Calculated properties

Crystal, Space group, System, Method, Remark, Energy of formation [eV]
wurtzite MgO, P63mc, "neutral O vacancy, 36-atom cell, O-rich", MACE-MPA-0 (machine-learned potential), -, 6.65
cubic Rb2Te, -, "neutral Rb-site vacancy (VRb), 24-atom host supercell, Te-rich regime", r²SCAN+rVV10, doubtful: it includes the strain energy of another functional's geometry, 1.25
B1 AgCl, -, "neutral Ag-site vacancy (VAg), 32-atom host supercell, Ag-rich regime", GGA-PBEsol, -, 0.06
monoclinic ordered Sn0.5Ge0.5O2, "P2/c, #13", "neutral O-site vacancy (VO) (next to 1 Ge and 2 Sn), vs. pure elements, 24 atoms/cell", LDA, doubtful: it includes the strain energy of another functional's geometry, 4.39
trigonal Ca3Ag3AsP2, "P3, #143", "neutral P-site vacancy (VP) (next to 6 Ag and 3 Ca), vs. pure elements, 27 atoms/cell", GGA-PBEsol, -, 2.15
monoclinic ordered Sn0.5Si0.5O2, "Pc, #7", "neutral O-site vacancy (VO) (site 2 of 4), vs. pure elements, 24 atoms/cell", SCAN, doubtful: it includes the strain energy of another functional's geometry, 5.29
C15 SrAl2, -, "neutral Al-site vacancy (VAl), 48-atom host supercell, Sr-rich regime", GGA-PBEsol, doubtful, 0.87
trigonal ordered SnS1.5Te0.5, "P3m1, #156", "neutral S-site vacancy (VS) (site 3 of 3), vs. pure elements, 24 atoms/cell", PET-OMAD-S (machine-learned potential), doubtful: it includes the strain energy of another functional's geometry, 0.95
trigonal ordered W0.5Mo0.5Al5, "P312, #149", "neutral Al-site vacancy (VAl) (site 3 of 5), vs. pure elements, 36 atoms/cell", GGA-PBE, -, 1.94
tetragonal K3Ta2NbO9, "P4/mmm, #123", "neutral Ta-site vacancy (VTa), vs. pure elements, 30 atoms/cell", GGA-PBEsol, doubtful, 18.68
C11b NbSi2, -, "neutral Si antisite on the Nb site (SiNb), 27-atom host supercell, Si-rich regime", PET-OMAD-S (machine-learned potential), -, 1.71
MoSe2, -, "neutral Se antisite on the Mo site (SeMo) in a sheet, 36-atom host supercell, Se-rich regime", GGA-PBEsol, -, 3.06
2H-SiC, P63mc, "neutral C vacancy, under +1.5% of biaxial strain in the (0001) plane, 36-atom cell, C-rich", revPBE+D3, doubtful: it includes the strain energy of another functional's geometry, 4.94
tetragonal Ti5Se4, "I4/m, #87", "neutral interstitial C (C_i), 27-atom host supercell, Ti-rich regime", r²SCAN+rVV10, doubtful: it includes the strain energy of another functional's geometry, 1.46
hexagonal Zr4GaAlC2, "P-6m2, #187", "neutral Ga-site vacancy (VGa), vs. pure elements, 32 atoms/cell", PET-OMat-S (machine-learned potential), -, 2.28
tetragonal NbRu2Al, "P4/mmm, #123", "neutral Al-site vacancy (VAl), vs. pure elements, 32 atoms/cell", MACE-MPA-0 (machine-learned potential), -, 3.39